We ran DFT (r2SCAN) on a metal with a share of the trapped electrons at interstitial H (charge -1; with two electrons trapped on metals) in amorphous mixed oxide of indium, gallium and zinc in the atomic proportions 3:2:1 (remark: such values missed their lab check, which had only other elements; a learned potential made the glass; most sites may ionize in a larger cell; some sites include a lasting rearrangement of the glass; most sites are probably less stable than at charge +1) and found that its size of the quadrupole coupling C_Q of ¹¹⁵In (mean over the 11 sites where it's bonded to 5 O) is 205 MHz. When a metal with a share of the trapped electrons at interstitial H (charge -1; with two electrons trapped on metals) in amorphous InZnO_x (In/Zn = 1/1) is calculated with DFT (r2SCAN) (remark: such values missed their lab check, which had only other elements; a learned potential made the glass; most sites may ionize in a larger cell; some sites aren't minima in HSE06; most sites include a lasting rearrangement of the glass; most sites are probably less stable than at charge +1), the size of the quadrupole coupling C_Q of ¹¹⁵In (mean over 38 sites where that is In) is 260 MHz, the size of the quadrupole coupling C_Q of ¹¹⁵In (lowest of 38 sites where that is In) is 98 MHz, the size of the quadrupole coupling C_Q of ¹¹⁵In (highest of 38 sites where that is In) is 425 MHz, the scatter (1σ) of the size of the quadrupole coupling C_Q of ¹¹⁵In (over 38 sites where that is In) is 83 MHz, the size of the quadrupole coupling C_Q of ¹¹⁵In (mean over the 12 sites where it's bonded to 3 O) is 302 MHz and the size of the quadrupole coupling C_Q of ¹¹⁵In (mean over the 19 sites where it's bonded to 4 O) is 243 MHz. When the nearest metal to an H on metal at an O vacancy holding two H (charge +2) in amorphous mixed oxide of indium, gallium and zinc in the atomic proportions 2:1:3 is calculated with LAK on r2SCAN geometries (remark: such values missed their lab check, which had only other elements; a learned potential made the glass; some sites include a lasting rearrangement of the glass), the size of the quadrupole coupling C_Q of ¹¹⁵In (mean over 4 sites where that is In) is 297 MHz, the size of the quadrupole coupling C_Q of ¹¹⁵In (lowest of 4 sites where that is In) is 200 MHz, the size of the quadrupole coupling C_Q of ¹¹⁵In (highest of 4 sites where that is In) is 446 MHz and the scatter (1σ) of the size of the quadrupole coupling C_Q of ¹¹⁵In (over 4 sites where that is In) is 105 MHz. We ran LAK on r2SCAN geometries on a metal with a share of the trapped electrons at an O vacancy holding one H (charge -1; with two electrons trapped on metals) in amorphous mixed oxide of indium, gallium and zinc in the atomic proportions 1:2:1 (remark: such values missed their lab check, which had only other elements; a learned potential made the glass; some sites may ionize in a larger cell; some sites aren't minima in HSE06; some sites include a lasting rearrangement of the glass; most sites are probably less stable than at charge +1) and found that its size of the quadrupole coupling C_Q of ¹¹⁵In (mean over the 3 sites where it's bonded to 5 O) is 157 MHz. When a metal with a share of the trapped electrons at an O vacancy holding one H (charge -1; with two electrons trapped on metals) in amorphous mixed oxide of indium, gallium and zinc in the atomic proportions 4:1:1 is calculated with HSE06 on r2SCAN geometries (remark: such values missed their lab check, which had only other elements; a learned potential made the glass; most sites may ionize in a larger cell; some sites aren't minima in HSE06; some sites include a lasting rearrangement of the glass; most sites are probably less stable than at charge +1), the size of the quadrupole coupling C_Q of ¹¹⁵In (mean over the 4 sites where it's bonded to 4 O and 1 H) is 202 MHz and the size of the quadrupole coupling C_Q of ¹¹⁵In (mean over the 4 sites where it's bonded to 5 O) is 213 MHz. When the nearest metal to an H on metal at interstitial H (charge -1) in amorphous In-Zn oxide (In:Zn = 5:1) is calculated with LAK on r2SCAN geometries (remark: such values missed their lab check, which had only other elements; a learned potential made the glass; some sites aren't minima in HSE06; some sites include a lasting rearrangement of the glass; most sites probably have a lower form), the size of the quadrupole coupling C_Q of ¹¹⁵In (mean over 25 sites where that is In) is 233 MHz, the size of the quadrupole coupling C_Q of ¹¹⁵In (lowest of 25 sites where that is In) is 78 MHz, the size of the quadrupole coupling C_Q of ¹¹⁵In (highest of 25 sites where that is In) is 470 MHz, the scatter (1σ) of the size of the quadrupole coupling C_Q of ¹¹⁵In (over 25 sites where that is In) is 90 MHz, the size of the quadrupole coupling C_Q of ¹¹⁵In (mean over the 6 sites where it's bonded to 4 O and 1 H) is 220 MHz and the size of the quadrupole coupling C_Q of ¹¹⁵In (mean over the 18 sites where it's bonded to 5 O and 1 H) is 224 MHz. We ran HSE06 on r2SCAN geometries on a metal with a share of the trapped electrons at an O vacancy (charge 0) in amorphous InGaO_x (In/Ga = 2/1) (remark: such values missed their lab check, which had only other elements; a learned potential made the glass; some sites may ionize in a larger cell; some sites aren't minima in HSE06; some sites include a lasting rearrangement of the glass) and found that its size of the quadrupole coupling C_Q of ¹¹⁵In (mean over the 19 sites where it's bonded to 5 O) is 193 MHz. We ran LAK on r2SCAN geometries on the nearest metal to an H on metal at interstitial H (charge -1) in amorphous In-Zn oxide (In:Zn = 1:2) (remark: such values missed their lab check, which had only other elements; a learned potential made the glass; most sites probably have a lower form) and found that its size of the quadrupole coupling C_Q of ¹¹⁵In (mean over 4 sites where that is In) is 216 MHz, its size of the quadrupole coupling C_Q of ¹¹⁵In (lowest of 4 sites where that is In) is 181 MHz, its size of the quadrupole coupling C_Q of ¹¹⁵In (highest of 4 sites where that is In) is 245 MHz and its scatter (1σ) of the size of the quadrupole coupling C_Q of ¹¹⁵In (over 4 sites where that is In) is 30 MHz.